Simulation summary

r²SCAN run on Ca3Cu11 (Immm) finished: electrons per atom (filled shells, Cu 3d) = 9.8, band centre from the Fermi level (filled shells, Cu 3d) = -3.04 eV